{"compound": "tetragonal rutile O₂Sn", "system": "Sc dopant on a Sn site, charge state -1", "method": "DFT-r2SCAN", "remark": "such values missed their lab check, which had only other elements", "initial-state chemical shift of the Sn 3d binding energy with respect to the defect-free host, averaged over 2 atoms located 3.2 Å from the center of the defect [eV]": -0.49, "initial-state chemical shift of the Sn 3d binding energy with respect to the defect-free host, averaged over 3 atoms located 3.7 Å from the center of the defect [eV]": -0.37}